Calculated properties

Zn-substituted AlSb (F-43m, Al-site dopant fraction 6.25%, dopant concentration 1.1×10²¹ cm⁻³) (ordered neutral dopants, lattice constants fixed at pristine r2SCAN+rVV10 values) was studied in r²SCAN (remark: not checked against measurements), where its SOC correction to E_V − E_F in a rigid-band model of the pristine host at equal hole density equals 0.159 eV.